Computed values

When splitting of IrCl(CO)2* into IrCl(CO)* + CO* on the mixed aluminum/iridium-terminated IrAl(110) surface is calculated with optB88-vdW//rev-vdW-DF2 (remark: the same calculation in rev-vdW-DF2 missed its lab check; the barrier may be too low, as DFT didn't follow the whole path), the energy barrier for the surface reaction from the adsorbed initial state is 0.12 eV.
We ran ωB97X-D3(BJ) on gaseous ZrF(OH)⁻ (doublet, anion of: fluoro(hydroxo)zirconium) and found that its Zr-F internuclear distance is 1.986 Å, its Zr-O internuclear distance is 1.977 Å and its F–Zr–O angle is 162 °.
We ran PBE0-D3(BJ)/SMD//B3LYP-D4 on Cl⁻ attack on a Hf(OH)3-OHf(OH)3 cluster representing HfO2 with Hf–O bond rupture in aqueous medium (pathway with the entering group first bound to the metal, at 1 M etchant with 3 more explicit waters) (remark: this method missed its lab check; the metal has fewer neighbors than in many solids, so may react far more easily than its film; the metal may hold too few waters; ωB97M-V's barriers on metals are below measured ones; forms with a further bridge, which can be much lower, were left out) and found that its Gibbs free energy barrier at 25 °C (largest rise from the reactants or any preceding minimum) is 56.5 kJ mol⁻¹ and its common logarithm of the transition-state theory (TST) rate per bond per second in 1 molar etchant at 25 °C is 2.9.
When a C atom (in a molecule with no bond to the surface; bonded to 3 H and C) of intact adsorbed EtOH on silanol-terminated SiO2 (α-cristobalite, (101) face) with 4.9 single ≡Si–OH sites per nm² (surface coverage 0.61 nm⁻²) is calculated with r²SCAN+rVV10, the C-H bond distance is 1.09 Å, the length of the C–C bond is 1.51 Å and the z coordinate relative to the highest non-hydrogen atom of the slab without adsorbate is 2.9 Å.
We ran r2SCAN meta-GGA on Ta at the (20-21)[1-210] symmetric tilt grain boundary in hcp Ru (substituting on the most open Ru site, one solute atom per 0.72 nm²) (remark: this method missed its lab check) and found that its E_seg relative to a substitutional site in bulk Ru (negative if bound) is -0.54 eV.
We ran LAK on r²SCAN geometries on an H atom (neighbours Zn at 1.63 Å (which has 3 O), In at 1.90 Å (5 O); nearest O at 2.58 and 2.66 Å) at an O vacancy holding two H (charge 0; as two H on metals; the missing O was bonded to 1 In, 1 Ga and 2 Zn; nearest metals Zn at 1.9 Å, Ga at 1.9 Å, Zn at 2.2 Å, In at 2.8 Å and Ga at 3.4 Å) in amorphous indium gallium zinc oxide with an atomic ratio of In:Ga:Zn = 3:1:2 (remark: such values missed their lab check, which had only other elements; a learned potential made the glass) and found that its C_Q(²H) is 0.091 MHz and its η (EFG) is 0.04.
We ran r2SCAN meta-GGA on N substituting for O in rock salt MgO (energetically preferred configuration in each charge state) (remark: not checked against measurements) and found that its relaxation volume ΔV_rel of the +1 charge state, Fermi energy at the valence band edge is 4.2 Å³ and its relaxation volume in charge state +1 with the Fermi level at the conduction band minimum is 14.0 Å³.
We ran transition-state theory on r²SCAN+rVV10 on tricarbonyl(trimethylenemethane)ruthenium adsorbed on a full inhibitor layer of butylphosphonic acid (bound by BuPO3H2 + OH* → PC4H10O3* + H2O; 4.5 per nm²) on hydroxylated monoclinic ZrO2(-111) with 4.5 bridging OH nm⁻² (1.33 nm² slab cell, gas phase at 10 Pa) (remark: not checked against measurements; the reference layer relaxed to a lower form; with estimated vibrations) and found that its log10 of the equilibrium fractional coverage by the intact molecule at 250 °C, ignoring reactions is -8.6.
We ran r²SCAN with half a core hole on an O atom (neighbours In at 2.06 Å (which has 4 O), In at 2.09 Å (6 O), Ga at 2.18 Å (5 O), In at 2.22 Å (5 O)) in a-In-Ga-O (cation ratio In:Ga = 3:1) (non-defective cell, melt-quench realization 2, spectrum broadened by 1 eV, photon energies calibrated using the experimental ZnO peak) (remark: such values missed their lab check; a learned potential made the glass) and found that its O K-edge onset energy (σ = 0.25 Mb) is 531.46 eV, its absorption-weighted mean photon energy ⟨E⟩ at the O K edge from 528 to 548 eV is 538.49 eV, its photon energy of the 1st of 3 absorption maxima at the oxygen K edge is 534.0 eV, its photon energy of O K-edge absorption peak 2 of 3 is 537.5 eV and its O K-edge photoabsorption peak location (no. 3 of 3) is 541.1 eV.
When the gas-phase reaction SeH(NEt2) → SeH2 + EtN=CHMe is calculated with ωB97M(2)//PBE0-D3(BJ) (remark: not checked against measurements), the ΔH_rxn at 298 K is 3.0 kJ mol⁻¹.
When gaseous InBr3(SMe2) (name: tribromo(dimethyl sulfide)indium) is calculated with ωB97M-V without VV10//ωB97X-D3(BJ), the permanent electric dipole moment is 6.03 D.
We ran r2SCAN meta-GGA on an O atom (bonded to 3 Ga; 3.06 Å from the defect) at interstitial H (charge -1; as a hydroxyl; nearest metals Ga at 2.4 Å, Ga at 2.6 Å, Ga at 2.7 Å, Ga at 2.8 Å and Ga at 2.9 Å) in amorphous Ga2O3 (remark: such values missed their lab check; a learned potential made the glass; metals trap two of the electrons, and in HSE06 such forms are almost never as stable as charge +1; includes a lasting rearrangement of the glass) and found that its C_Q (e²qQ/h) of ¹⁷O is 6.13 MHz and its η (EFG) is 0.39.
When an O atom (bonded to 2 In and 2 Zn at 1.97 to 2.12 Å) in amorphous indium gallium zinc oxide with an atomic ratio of In:Ga:Zn = 5:1:6 (undefected host, quenched structure no. 3) is calculated with HSE06 on r²SCAN geometries (remark: such values missed their lab check; a learned potential made the glass), the C_Q (e²qQ/h) of ¹⁷O is -3.23 MHz.
We ran r²SCAN+rVV10 on AlCl3 adsorbed on bare tetragonal SrTiO3(001) with TiO2 termination (not dissociated, surface concentration 0.83E14 cm-2) (remark: partly dissociated, with a bond stretched by over 18%; the real surface's reconstruction is left out) and found that its Q_Bader(adsorbate), net is 0.33 e and its vacuum level shift upon adsorption is 1.16 eV.
When the reaction dmap* → CH3N(CH3)CH2CH(CH2)O* + H* on Al-terminated θ-CuAl2(001) (dmap: 1-dimethylamino-2-propoxide) is calculated with harmonic transition-state theory on rev-vdW-DF2 (remark: this method missed its lab check on barriers; the surface itself rearranges), the log10 of the reverse reaction rate per site in s⁻¹ at unit coverages and 300 °C is 1.9.
We ran r²SCAN on HSE06 geometries on a vacancy–F defect pair (v(Si)–F(C)) in 4H-SiC (4H polytype, charge -2, spin 1/2, on the hexagonal site of Si and the quasi-cubic site of C, about C1 symmetry, nucleus: Si with 4 C at 1.83 to 1.91 Å, 1.83 Å from the atom with the most spin) and found that its net spin within the atom's Voronoi cell is 0.003 electrons.
We ran r2SCAN meta-GGA on interstitial O in a stack of amorphous HfO2 between Ru(0001) electrodes (3.5 Å inside the electrode from interface 1, 10.5×10¹³ per cm²) (remark: one site in one model; not checked against measurements) and found that its defect formation energy for electrons exchanged with the electrode Fermi level, with respect to O2 molecules is 0.92 eV.
When shear displacement of 1/2[1-10] across the (111) slip plane in AlN [F-43m] (glide-type plane, not shuffle) is calculated with r2SCAN meta-GGA (remark: not checked against measurements), the unstable stacking energy, atoms relaxed only perpendicular to the fault plane is 8669 mJ/m², the normalised shear displacement at the peak of the γ-line, out-of-plane relaxation only is 0.5 and the ideal shear strength (atoms relaxed only normal to the slip plane) is 100.96 GPa.
When PdSi [Pnma] is calculated with r²SCAN + defect scattering theory (remark: not checked against measurements; this defect holds the excess only below a site fraction of about 2e-02 at 400 °C), the ρ0 per at.% excess Si (dilute limit, Pd vacancies) is 36.2 μΩ cm.
We ran transition-state theory on rev-vdW-DF2//r²SCAN+rVV10 on the reaction C6H5S* + H2O → PhSH + OH* at a full inhibitor layer of benzenethiol (bound by PhSH + OH* → C6H5S* + H2O; 4.2 per nm²) on a-HfO2 with an OH site density of 6.7 sites/nm² (1.19 nm² slab cell, gas phase at 10 Pa) (remark: r2SCAN+rVV10 missed its lab check on layers' densities and losses; a higher saddle may lie on the way; an unconfirmed saddle; one patch of a glass that a learned potential made; the loss may only thin the layer; the top comes before the co-reactant splits; with estimated vibrations) and found that its log10 of the net turnover frequency in s⁻¹ at 150 °C, neglecting competing reactions is -1.6, its log10 of the net turnover frequency in s⁻¹ at 250 °C, neglecting competing reactions is -0.7, its log10 of the net turnover frequency in s⁻¹ at 350 °C, neglecting competing reactions is 0.0 and its log10 of the net turnover frequency in s⁻¹ at 450 °C, neglecting competing reactions is 0.5.
When the gas-phase ion-pair formation e⁻ + SiMe2(NMe2)2 → SiMe(NMe2)2⁺ + CH3⁻ + e⁻ is calculated with ωB97M-V//ωB97X-D3(BJ) (remark: not checked against measurements), the reaction threshold energy from thermochemistry at 0 K is 8.96 eV.
We ran r2SCAN meta-GGA on Fe on Al's site at the antiphase boundary on (112) in NiAl [Pm-3m] (with a shift of 1/2[11-1]) (remark: not checked against measurements; this method probably overstates the magnetism) and found that its ΔE_seg (site adjacent to the fault plane, nearest position, negative = segregation favored) is -0.301 eV.
When halite-type Al0.67Sc0.33N with boron replacing 12.5% of the host cations (cell and ions relaxed to zero stress, single Al26Sc16B6N48 SQS cell) is calculated with r²SCAN+rVV10, the mean qB(Al) is 2.52 e, the mean qB(Sc) is 1.90 e, the mean qB(B) is 2.23 e and the mean qB(N) is -2.28 e.
We ran r²SCAN with half a core hole on an O atom (neighbours Ga at 1.85 Å (which has 4 O), Ga at 1.96 Å (5 O), In at 2.16 Å (5 O)) in amorphous InGaZnO4 (non-defective cell, melt-quench realization 1, spectrum broadened by 1 eV, photon energies calibrated using the experimental ZnO peak) (remark: not checked against measurements; a learned potential made the glass) and found that its maximum cross-section σ_max of the 1st of 2 O K-edge absorption peaks is 1.26 Mb and its O K-edge absorption cross section at the 2nd of 2 peaks is 0.52 Mb.
We ran ωB97M-V//ωB97X-D3(BJ) on the gas-phase dissociative ionization e⁻ + ZnF(OH) → Zn(OH)⁺ + F + 2 e⁻ (remark: not checked against measurements) and found that its reaction threshold energy from thermochemistry at 0 K is 13.90 eV.
When gaseous Hf(SH)⁺ (singlet, cation of: (sulfanyl)hafnium) is calculated with PBE0-D3(BJ)//ωB97X-D3(BJ), the relative electronic energy of the triplet (singlet = 0) is 0.16 eV.
We ran B2GP-PLYP-D3(BJ)//ωB97X-D3(BJ) on gaseous AlF3(SMe2) (name: (dimethyl sulfide)trifluoroaluminium) (remark: not checked against measurements) and found that its vertical ionization energy is 11.08 eV, its adiabatic ionization energy (cation is a weakly bound complex of fragments) is 9.52 eV, its adiabatic electron affinity (AEA) with the anion as a loose complex of fragments is 0.90 eV and its vertical detachment energy of the anion (weakly bound fragments) is 4.57 eV.
We ran r2SCAN meta-GGA on B4 AlN with 8.33% P occupancy of the anion site (Al48P4N44 periodic cell, no epitaxial constraint, relaxed lattice) (remark: the same calculation in r2SCAN+rVV10 missed its lab check) and found that its εxx^∞ (x ⊥ c) is 4.58 and its ion-clamped dielectric constant parallel to c is 4.88.
When the reaction H2O(g) + H* → OH* + H2(g) (exchange with a surface group; the molecule's H atom bonds to the surface group's H atom, and the rest of the molecule stays on the surface) at a surface Ga atom on H-covered GaN(0001) (H on three top atoms in four, 1.05 nm² cell) is calculated with r²SCAN+rVV10, the zero-point correction to E_ads before reaction is 0.11 eV and the ZPE contribution to the overall reaction energy, with reactants and products both at infinite separation is -0.12 eV.
We ran LAK on r²SCAN geometries on an O atom (bonded to 3 In and 1 Zn; to 2 In and 2 Zn without the defect; 3.20 Å from the defect) at interstitial H (charge +1; as a hydroxyl; nearest metals Zn at 2.4 Å, Zn at 2.4 Å, In at 2.7 Å, In at 2.8 Å and In at 2.8 Å) in amorphous indium gallium zinc oxide with an atomic ratio of In:Ga:Zn = 2:1:3 (remark: such values missed their lab check; a learned potential made the glass) and found that its C_Q (e²qQ/h) of ¹⁷O is 1.57 MHz.
When interstitial F at the coincidence interface of Al-terminated θ-CuAl2(001) with O-terminated α-quartz SiO2(0001) (areal solute density 1/1.08 nm⁻², commensurate 3:5 surface cells, θ = 15°, ε(SiO2) = 3.5%, -0.4%) is calculated with RPBE (remark: not checked against measurements; an idealized interface, with no sites tried inside the SiO2; the partner has distorted), the ΔE_seg for the preferred segregation site, vs an interstitial site in bulk CuAl2 (<0 = bound) is -1.80 eV.
When the gas-phase dissociation GeMe3(CF3) → GeMe2(CF3) + CH3 is calculated with ωB97M-V//ωB97X-D3(BJ) (remark: not checked against measurements), the BDE(0 K) is 3.49 eV.